First-principles data

| compound | symmetry | case | method | remark | result |
|---|---|---|---|---|---|
| cubic diamond (carbon) | - | substitutional yttrium, charge 0, spin 1/2, about Cs symmetry, nucleus: C with 3 C at 1.46 to 1.50 Å and 1 Y at 1.94 Å, with the most spin, mean of 2 alike | r2SCAN on HSE06 geometries | in a test radical the isotropic part was over 25% off the all-electron value | A_iso(¹³C) 63.3 MHz; b(¹³C) (where A∥ = a + 2b) 41.1 MHz |
| 4H-SiC | P63mc | Cl on C's site next to Ti on Si's site, 4H polytype, charge +2, spin 1/2, on the quasi-cubic site of C and the quasi-cubic site of Si, about Cs symmetry, nucleus: C with 4 Si at 1.86 to 1.89 Å, 4.02 Å from the atom with the most spin, mean of 2 alike | PBEsol on HSE06 geometries | - | A_iso(¹³C) 20.5 MHz; b(¹³C) (where A∥ = a + 2b) 0.92 MHz; Voronoi spin population of the atom 0.011 electrons |